Compound & Space group & Method & ΔEf [eV per atom] \\
\hline
Ag-Ni compound Ag₇Ni & C2/m, No. 12 & r²SCAN+rVV10 & 0.1 \\
rubidium lithium tungsten oxide (RbLiWO₄) & P31c, No. 159 & r2SCAN & -2.4 \\